Calculated properties

## zincblende gallium arsenide [F$\bar{4}$3m, #216], Se at the As position ($\mathrm{Se_{As}}$), lowest-energy configuration for each charge state
HSE06 hybrid DFT results
isotropic principal value of the elastic dipole (positive if it expands the crystal) (charge +1, Fermi level at the valence band top): 1.8 eV

## Si–Si bond cleavage in the silicon cluster model SiH(OH)$_2$-SiH$_3$ by HF$_2$⁻ in the presence of NH$_4$⁺ in aqueous solution, reactants plus 3 explicit H2O, preformed etchant complex conc. 1 M, associative mechanism
r2SCAN-D4/SMD//B3LYP-D4 results
remark: this method missed its lab check
Gibbs energy barrier at 25 °C (largest rise from the reactants or any minimum reached first): 55.5 kJ/mol
log10 of the Eyring rate per bond in s⁻¹ (25 °C, 1 mol/L of preassociated etchant): 3.1

## RuAl [Pm-3m], randomly placed Al vacancies, 6.1 per 100 lattice sites, or 12% of the Al sites, begun with parallel moments
r2SCAN on PBEsol geometries results
remark: this functional tends to overestimate metals' moments; relaxed without spin
density of states at the Fermi level: 0.79 states/(eV atom)

## LaAlO$_3$ glass, reaction Al-O + H2 → Al-H + H-O of one molecule with one Al-O bond, for one 1.78 Å Al–O bond chosen for a low-energy transition state, attacked Al bonded to 4 O, leaving O bonded to 3 Al and 1 La at 91°, 92° and 175° to that bond
r2SCAN+rVV10 results
remark: a learned potential made the glass
zero-point correction to the energy of the molecule beside the bond before it reacts (relative to the free gas and the empty glass): 0.11 eV

## a-InZnO (In:Zn = 1:5), O atom (bonded to 1 In and 2 Zn; to 4 Zn without the defect; 1.76 Å from the defect) at an O vacancy (charge +2; the missing O was bonded to 2 In and 2 Zn; nearest metals In at 2.2 Å, Zn at 2.2 Å, In at 2.4 Å, Zn at 2.5 Å and Zn at 3.2 Å)
HSE06 on r2SCAN geometries results
remark: such values missed their lab check; a learned potential made the glass; the structure isn't a minimum in HSE06; the sign means little, as η is near 1
quadrupole coupling C_Q of ¹⁷O: 3.26 MHz

## interstitial O near the interface of SiO$_2$ with GaN of either polarity, 0.8 Å into the amorphous SiO2 from interface 1, the Ga face, (0001), of GaN against SiO2, bonded to 2 Ga + 1 Si at charge +1, bonded to 1 Ga + 1 Si at charge -2
HSE06 hybrid DFT results
remark: one site in one model; the defect moves or rebonds away from this site; this method missed its lab check
vertical level above valence band of GaN (charge +1 to 0): 1.70 eV
relaxation energy after the vertical transition (charge +1 to 0): 1.26 eV
mass-weighted displacement ΔQ between the charge states (+1/0): 2.5 amu^½ Å

## zincblende gallium antimonide, Si at the Sb position ($\mathrm{Si_{Sb}}$), charge -1, atom: Ga with 1 Si at 2.43 Å and 3 Sb at 2.68 to 2.69 Å, 2.4 Å from the defect
r2SCAN meta-GGA results
Bader charge of Ga (ground state): 0.27 e
change in the Bader charge of Ga (from the perfect crystal): -0.04 e

## wurtzite zinc oxide, Ga–Ag defect pair ($\mathrm{Ga_{Zn}}$–$\mathrm{Ag_{Zn}}$), charge 0, atom: O with 1 Ga at 1.82 Å, 2 Zn at 1.96 to 1.97 Å and 1 Ag at 2.37 Å, 1.8 Å from the defect
r2SCAN meta-GGA results
Bader charge of O (ground state): -1.27 e
change in the Bader charge of O (from the perfect crystal): 0.00 e

## a-GaZnO (Ga:Zn = 5:1), Ga atom (bonded to 4 O; 2.50 Å from the defect) at an O vacancy holding two H (charge +2; as one H on metal and a hydroxyl; the missing O was bonded to 2 Ga and 1 Zn; nearest metals Ga at 1.8 Å, Ga at 2.1 Å, Zn at 2.5 Å, Ga at 2.9 Å and Ga at 3.1 Å)
HSE06 on r2SCAN geometries results
remark: such values missed their lab check; a learned potential made the glass
quadrupole coupling C_Q of ⁷¹Ga: -22.5 MHz

## substrate-free ZrO$_2$ film 6 cation layers thick, cut parallel to the (001) plane of the monoclinic P21/c crystal, bare 2×1 supercell of 54 Å² with 2 Sc substituting for Zr and 1 O vacancy, dopants in cation layer 2 from the surface
r2SCAN+rVV10 results
remark: not checked against measurements; includes a move of the O vacancy to the surface
mean change on doping in the bond vectors of cation layer 1 (counted from the face near the dopants): 0.41 Å
mean change on doping in the bond vectors of cation layer 2 (counted from the face near the dopants): 0.25 Å
mean change on doping in the bond vectors of cation layer 3 (counted from the face near the dopants): 0.07 Å
mean change on doping in the bond vectors of cation layer 4 (counted from the face near the dopants): 0.03 Å
mean change on doping in the bond vectors of cation layer 5 (counted from the face near the dopants): 0.02 Å
mean change on doping in the bond vectors of cation layer 6 (counted from the face near the dopants): 0.02 Å

## antimony-doped R3m InGaZnO$_4$ with a dopant concentration of 3.1×10²¹ cm⁻³ (25% of the zinc sites), crystal with Ga and Zn in separate layers, ordered array of neutral dopants, lattice fixed at undoped r2SCAN, site symmetry 1, no SOC
HSE06 on r2SCAN geometries results
remark: this method missed its lab check; the host is distorted throughout the cell; another form is close in energy, and other methods may prefer it
rise of the absorption edge (undoped host with as many electrons in rigid bands): 2.012 eV
optical effective mass (undoped host with as many electrons in rigid bands): 0.637 m_e
unscreened plasma energy (undoped host with as many electrons in rigid bands): 2.58 eV

## WCl$_5$ adsorbed on fluorinated rutile TiO$_2$(110) with 5.2 terminal and 5.2 bridging F per nm², molecular adsorption, coverage 0.87 nm⁻²
r2SCAN+rVV10 results
remark: a self-trapped state could be lower; the gap nearly closes, so it's sensitive to the cell and method; the surface is metastable, as it has a lower form
net Bader charge on the adsorbate: 0.65 e
vacuum level shift on adsorption: -1.10 eV
magnitude of the adsorbate's Hirshfeld spin moment: 0.16 μB

## C$_2$H$_2$/Rh(100) adsorption system
optB88-vdW//rev-vdW-DF2 results
remark: the same calculation in rev-vdW-DF2 missed its lab check on binding energies
harmonic free energy of adsorption at 10 Pa (200 °C): -1.97 eV
harmonic free energy of adsorption at 10 Pa (300 °C): -1.71 eV
harmonic free energy of adsorption at 10 Pa (400 °C): -1.46 eV

## Pd in place of one Al atom 1.1 Å below the Al-terminated Al3Ta(110) surface
rev-vdW-DF2 results
remark: this method missed its lab check on pure metals
substitution energy (Pd taken from solid Pd, Al returned to solid Al): -0.14 eV
segregation energy (from the like site 4.0 Å deep, negative if this site is favored): -0.51 eV

## a-InGaO (In:Ga = 1:5), In atom (bonded to 6 O at 2.08 to 2.26 Å), quenched sample no. 3, free of defects
HSE06 on r2SCAN geometries results
remark: such values missed their lab check, which had only other elements; a learned potential made the glass; the sign means little, as η is near 1
quadrupole coupling C_Q of ¹¹⁵In: 144 MHz

## B1 magnesium oxide, vacancy–Sc defect pair ($\mathrm{V_{Mg}}$–$\mathrm{Sc_{Mg}}$), charge +2, spin 3/2, about C2v symmetry, nucleus: Mg with 6 O at 2.03 to 2.20 Å, 4.78 Å from the atom with the most spin, mean of 2 alike
HSE06 hybrid DFT results
quadrupole coupling eQVzz/h of ²⁵Mg: 3.76 MHz
field-gradient asymmetry η: 0.06
net spin on the atom (in its Voronoi cell): 0.005 electrons
net s spin on the atom (in its PAW sphere): -0.002 electrons
net p spin on the atom (in its PAW sphere): 0.001 electrons
net d spin on the atom (in its PAW sphere): 0.002 electrons

## a free-standing (-111) film of 5 cation layers cut from monoclinic (P21/c) HfO2, with 1 HF taken up on each face per 44 Å² cell
r2SCAN+rVV10 results
remark: not checked against measurements
mean cation Bader charge in cation layer 1 (counted from the surface, mean of both faces): 2.65 e
mean cation Bader charge in cation layer 2 (counted from the surface, mean of both faces): 2.66 e
mean cation Bader charge in cation layer 3 (counted from the surface, mean of both faces): 2.65 e

## a-In–Ga–Zn–O with cation ratio In:Ga:Zn = 4:1:1, In atom (bonded to 6 O; 3.79 Å from the defect) at interstitial H (charge -1; as H on metal; nearest metals Zn at 1.7 Å, In at 1.8 Å, Ga at 2.8 Å, In at 3.3 Å and In at 3.4 Å)
HSE06 on r2SCAN geometries results
remark: such values missed their lab check, which had only other elements; a learned potential made the glass; usually not the lowest form at this charge; the sign means little, as η is near 1
quadrupole coupling C_Q of ¹¹⁵In: -154 MHz

## interstitial H in a non-crystalline In-W-Zn mixed oxide (In:W:Zn = 3:1:2 by moles of metal), simulation cell of 155 atoms, sample ID 6, Fermi level at the conduction band bottom, energies vs. ½H$_2$
HSE06 hybrid DFT results
remark: a learned potential made the glass; not checked against measurements; includes a lasting rearrangement of the glass
formation energy at the most stable site (charge -1, as a hydroxyl beside two trapped electrons): -1.20 eV

## rhombohedral Sb2Te3 [R-3m], interstitial Pd, with the pure elements as reservoirs
r2SCAN+rVV10 with HSE06 band edges results
remark: an unsure finite-size correction; a lower state may be missing; not checked against measurements
formation energy with Fermi level in mid gap: 0.23 eV
most stable charge with Fermi level in mid gap: 0.00 e

## HF-mediated Si–N bond cleavage in the Si(NH$_2$)$_3$-NH$_2$ cluster model of SiN_x in water, 1 extra explicit H2O, etchant concentration 1 mol/L, stepwise via adduct
PBE0-D3(BJ)/SMD//B3LYP-D4 results
remark: this method missed its lab check; ωB97M-V's Si-N barriers are far below those from measured etch rates
Gibbs energy barrier at 25 °C (largest rise from the reactants or any minimum reached first): 23.1 kJ/mol
log10 of the Eyring rate per bond in s⁻¹ (25 °C, 1 mol/L of etchant): 8.8

## added Be atom in a-Hf$_{41}$Si$_{11}$N$_{48}$, seeded in the largest open-volume sites and relaxed, site-averaged
r2SCAN meta-GGA results
remark: this method missed its lab check; a learned potential made the glass; single hops understate the barrier to diffusion
barrier of the easiest single hop: 0.80 eV
solution energy at the easiest hop's saddle (against bulk Be): 1.12 eV

## an adlayer of NH on Ir(100), 1.19 nm² cell
rev-vdW-DF2 results
work function (6.7 per nm²): 3.34 eV
mean Bader charge per adsorbate (6.7 per nm²): -0.60 e
work function (8.4 per nm²): 4.59 eV
mean Bader charge per adsorbate (8.4 per nm²): -0.52 e
work function (10.1 per nm²): 4.25 eV
mean Bader charge per adsorbate (10.1 per nm²): -0.53 e

## diamond-cubic germanium [Fd$\bar{3}$m, #227], N–Al defect pair ($\mathrm{N_{Ge}}$–$\mathrm{Al_{Ge}}$), at the measured lattice, charge -1, spin 1/2, about Cs symmetry, nucleus: Ge with 4 Ge at 2.45 Å, 4.05 Å from the atom with the most spin, mean of 2 alike
DD-PBE0 on HSE06 geometries results
remark: this charge is never the stable one
net spin on the atom (in its Voronoi cell): 0.035 electrons